Calculated properties

Crystal & Symmetry & Case & Method & Remark & Result \\
\hline
Al5InAs6 & P-31m & - & PBEsol & - & density of states within about 0.4 eV of the Fermi level 0.320 states/eV per atom; shear modulus (Hill average) 30.78 GPa; Young's modulus (Hill average) 82.44 GPa; highest zone-centre vibration of the computed cell 341.0 cm⁻¹; energy of mixing from AlAs and InAs in the P63/mmc structure 30.07 meV/atom; Poisson's ratio (Hill average) 0.339 \\
Hf4ZrS9Te & P3m1 & +3% strain along [11-20], no Poisson relaxation & SCAN+rVV10 & - & density of states within about 0.4 eV of the Fermi level 0.198 states/eV per atom \\
RuAl5 & I4/mcm & using the CoAl5 cell parameters & HSE06 & - & density of states within about 0.4 eV of the Fermi level 0.334 states/eV per atom \\
Y2GaSi2 & C2/m & - & r²SCAN+D3(BJ) & - & density of states within about 0.4 eV of the Fermi level 0.426 states/eV per atom \\
Ba2SrAu3O6 & C2/m & - & HSE03 & doubtful: the run may have ended in a false, metastable or unconverged electronic or spin state & density of states within about 0.4 eV of the Fermi level 0.859 states/eV per atom; energy of mixing from BaAuO2 and SrAuO2 in the R-3m structure -0.651 meV/atom \\
Al2HfN2 & C2/m & - & optB86b-vdW & - & density of states within about 0.4 eV of the Fermi level 0.288 states/eV per atom \\
CdHgSnGeAs4 & I-4 & - & MS1 & - & density of states within about 0.4 eV of the Fermi level 0.150 states/eV per atom; energy of mixing from Cd2SnGeAs4 and Hg2SnGeAs4 in the I-42m structure 0.996 meV/atom \\
Cd3HgSn4S4 & Cm & -1% axial strain in the [001] direction & r²SCAN & - & density of states within about 0.4 eV of the Fermi level 0.196 states/eV per atom \\
AuCuSn & Imm2 & - & HSE06 & - & density of states within about 0.4 eV of the Fermi level 0.249 states/eV per atom; highest zone-centre vibration of the computed cell 179.8 cm⁻¹ \\
ZrClBr2 & Ama2 & - & rVV10 & - & density of states within about 0.4 eV of the Fermi level 0.700 states/eV per atom; highest zone-centre vibration of the computed cell 296.2 cm⁻¹ \\
GaAl6Sb3As4 & C2/m & - & AM05 & - & density of states within about 0.4 eV of the Fermi level 0.377 states/eV per atom \\
Ti6Al3CN2 & Cm & - & PBEsol & - & density of states within about 0.4 eV of the Fermi level 0.457 states/eV per atom; shear modulus (Hill average) 120.3 GPa; Young's modulus (Hill average) 287.2 GPa; highest zone-centre vibration of the computed cell 694.9 cm⁻¹; energy of mixing from Ti2AlN and Ti2AlC in the R3m structure -9.821 meV/atom; Poisson's ratio (Hill average) 0.194 \\
CrSnGe & I4mm & - & optB88-vdW & - & density of states within about 0.4 eV of the Fermi level 0.626 states/eV per atom; energy of mixing from CrSn2 and CrGe2 in the I4/mmm structure -2.559 meV/atom \\
ordered PtSe1.75S0.25 & P3m1 & - & r²SCAN+D3(BJ) & - & density of states within about 0.4 eV of the Fermi level 0.171 states/eV per atom; highest zone-centre vibration of the computed cell 307.7 cm⁻¹; energy of mixing from PtS2 and PtSe2 in the P-3m1 structure 3.259 meV/atom \\
Ge11Sn5 & P3m1 & - & BLYP & - & density of states within about 0.4 eV of the Fermi level 0.133 states/eV per atom \\
Ca2Os2SiGeC & Cm & - & HSE06 & - & density of states within about 0.4 eV of the Fermi level 0.269 states/eV per atom; shear modulus (Hill average) 64.77 GPa; Young's modulus (Hill average) 160.3 GPa; highest zone-centre vibration of the computed cell 925.0 cm⁻¹; energy of mixing from Ca2Os2Ge2C and Ca2Os2Si2C in the C2/m structure -2.010 meV/atom; Poisson's ratio (Hill average) 0.237 \\
W3ZrTi2N6 & P4/mmm & using the Hf3ZrTi2N6 cell parameters & r²SCAN+SOC & - & density of states within about 0.4 eV of the Fermi level 0.561 states/eV per atom \\
ZrGa2Al3 & P-4m2 & - & PBEsol & - & density of states within about 0.4 eV of the Fermi level 0.414 states/eV per atom; highest zone-centre vibration of the computed cell 333.4 cm⁻¹ \\
VS2 & P42/mnm & - & HSE12s & - & density of states within about 0.4 eV of the Fermi level 0.527 states/eV per atom \\
Ba6NaCd2In3 & Immm & - & HISS+SOC & - & density of states within about 0.4 eV of the Fermi level 0.704 states/eV per atom \\
Ti3Zn2Al & P2/m & - & BLYP & - & density of states within about 0.4 eV of the Fermi level 0.948 states/eV per atom \\
LaLu2Ga2 & Fmmm & - & LDA & - & density of states within about 0.4 eV of the Fermi level 0.873 states/eV per atom \\
HgSnSeTe & P3m1 & using the HgZnSeTe cell parameters & PBEsol & - & density of states within about 0.4 eV of the Fermi level 0.228 states/eV per atom \\
V4C2AsP3 & Pm & - & BEEF-vdW & - & density of states within about 0.4 eV of the Fermi level 0.476 states/eV per atom \\